## WRu4Al3 (I4/mmm), neutral Al-on-W antisite, 32-atom supercell
GGA-PBEsol results
density of electronic states g(E) within roughly 0.4 eV on either side of the Fermi level: 0.489 states/eV per atom